{"compound": "K2LiBO3", "space_group": "C2", "system": "Hg substituting for B, 1 in 4", "method": "HSE06", "theoretical largest energy gap near the Fermi level [eV]": 2.534, "theoretical E_gap (HOMO-LUMO) [eV]": 1.982, "M_tot per cell [Bohr magnetons]": 1, "maximum spin magnetic moment on a single atom [Bohr magnetons]": 0.734}
{"compound": "magnesium indium gallium oxide (Mg2In3GaO8)", "space_group": "R-3m, #166", "system": "Zn substitutional on In, site fraction 1/12", "method": "HSE06", "theoretical largest energy gap near the Fermi level [eV]": 2.780, "M_tot per cell [Bohr magnetons]": 1, "maximum spin magnetic moment on a single atom [Bohr magnetons]": 0.240}